AuCu4Sb in No. 216 by r²SCAN → real part of the relative permittivity at 633 nm -16, imaginary part of the relative permittivity at 633 nm 17
InCuY in No. 194 by r²SCAN → real part of the relative permittivity at 633 nm -6.0, imaginary part of the relative permittivity at 633 nm 11
La2Rh3IrSn4 in P-4m2 by r²SCAN → real part of the relative permittivity at 633 nm 0.94, imaginary part of the relative permittivity at 633 nm 15
MoVB2 in No. 38 by r²SCAN → real part of the relative permittivity at 633 nm -0.70, imaginary part of the relative permittivity at 633 nm 21
Au5IrSc6 in No. 65 by r²SCAN → real part of the relative permittivity at 633 nm -3.9, imaginary part of the relative permittivity at 633 nm 6.5
Ca2Au3Al4Si in P-4m2 by r²SCAN → real part of the relative permittivity at 633 nm -6.8, imaginary part of the relative permittivity at 633 nm 16
Pt2W in No. 63 by r²SCAN → real part of the relative permittivity at 633 nm 19, imaginary part of the relative permittivity at 633 nm 28
InLu2 in No. 194 by r²SCAN → real part of the relative permittivity at 633 nm -7.7, imaginary part of the relative permittivity at 633 nm 16
CaYSn2 in Pmc21 by r²SCAN → real part of the relative permittivity at 633 nm 7.9, imaginary part of the relative permittivity at 633 nm 15
Al2IrSr in No. 63 by r²SCAN → real part of the relative permittivity at 633 nm -6.8, imaginary part of the relative permittivity at 633 nm 7.3
Mo3Nb3Ta2 in No. 71 by r²SCAN → real part of the relative permittivity at 633 nm -4.2, imaginary part of the relative permittivity at 633 nm 26
Y5CuPb3 in P63/mcm by r²SCAN → real part of the relative permittivity at 633 nm 2.6, imaginary part of the relative permittivity at 633 nm 17
AuAgHfMg in No. 216 by r²SCAN → real part of the relative permittivity at 633 nm -4.2, imaginary part of the relative permittivity at 633 nm 9.8
ScPdPtAg in Pmmm by r²SCAN → real part of the relative permittivity at 633 nm 6.9, imaginary part of the relative permittivity at 633 nm 37
Cr2PdS4 in No. 227 by r²SCAN → real part of the relative permittivity at 633 nm 8.1, imaginary part of the relative permittivity at 633 nm 5.7
InNiTi4N2 in No. 187 by r²SCAN → real part of the relative permittivity at 633 nm 4.7, imaginary part of the relative permittivity at 633 nm 23
InRh4Ca in No. 216 by r²SCAN → real part of the relative permittivity at 633 nm -16, imaginary part of the relative permittivity at 633 nm 26
Al2ZnAuCa in No. 107 by r²SCAN → real part of the relative permittivity at 633 nm -5.7, imaginary part of the relative permittivity at 633 nm 18
Mo5B3 in I4/mcm by r²SCAN → real part of the relative permittivity at 633 nm -7.5, imaginary part of the relative permittivity at 633 nm 18
Ir3Te4Se2 in No. 12 by r²SCAN → real part of the relative permittivity at 633 nm 14, imaginary part of the relative permittivity at 633 nm 19
Zn3Ni8La3 in No. 71 by r²SCAN → real part of the relative permittivity at 633 nm -1.0, imaginary part of the relative permittivity at 633 nm 23
Rh2Hf2Sc in No. 63 by r²SCAN → real part of the relative permittivity at 633 nm -3.5, imaginary part of the relative permittivity at 633 nm 15
PtRhTiSc in No. 216 by r²SCAN → real part of the relative permittivity at 633 nm -3.3, imaginary part of the relative permittivity at 633 nm 6.9
CuNi2 in No. 139 by r²SCAN → real part of the relative permittivity at 633 nm -14, imaginary part of the relative permittivity at 633 nm 19
Co2MgB6 in No. 71 by r²SCAN → real part of the relative permittivity at 633 nm -1.4, imaginary part of the relative permittivity at 633 nm 21
GaMn2MoN in No. 123 by r²SCAN → real part of the relative permittivity at 633 nm 5.3, imaginary part of the relative permittivity at 633 nm 24
AgPt4Fe3 in No. 123 by r²SCAN → real part of the relative permittivity at 633 nm -1.3, imaginary part of the relative permittivity at 633 nm 26
GaPd4Ca2Si3 in No. 115 by r²SCAN → real part of the relative permittivity at 633 nm -11, imaginary part of the relative permittivity at 633 nm 14
Al7PtSr2 in No. 115 by r²SCAN → real part of the relative permittivity at 633 nm -0.98, imaginary part of the relative permittivity at 633 nm 30
SrIr5Zn7 in Imm2 by r²SCAN → real part of the relative permittivity at 633 nm -2.1, imaginary part of the relative permittivity at 633 nm 21
Rb3Sb2OCl10 in No. 139 by r2SCAN+rVV10 → real part of the relative permittivity at 633 nm 2.9, imaginary part of the relative permittivity at 633 nm 0.02
AlPtPd in No. 62 by r²SCAN → real part of the relative permittivity at 633 nm -4.2, imaginary part of the relative permittivity at 633 nm 21